Computed values

TaIrTe4 (Pmn21), r2SCAN structure, axes a < b < c
functional: LAK + Boltzmann transport with a constant relaxation time
remark: the same calculation in r2SCAN missed its lab check on Hall coefficients for a constant mean free path; without dispersion, so weakly bound layers or chains may lie too far apart; its Fermi surface is small, so slight doping could change this greatly; a component's sign depends on the scattering that is assumed; so anisotropic that a polycrystal's value can lie far from the mean; numerically unsure, as it hardly conducts in one direction
ordinary Hall coefficient R$_0$ at 295 K in a weak field parallel to a (negative for electron-like carriers): 924 ×10⁻¹⁰ m³/C
ordinary low-field Hall coefficient R$_H$ for B ∥ b at 295 K (negative for electrons): 451 ×10⁻¹⁰ m³/C
low-field ordinary R$_H$ (295 K, H ∥ c): 87.9 ×10⁻¹⁰ m³/C
direction-averaged ordinary low-field Hall coefficient R$_H$ at 295 K (negative for electrons): 488 ×10⁻¹⁰ m³/C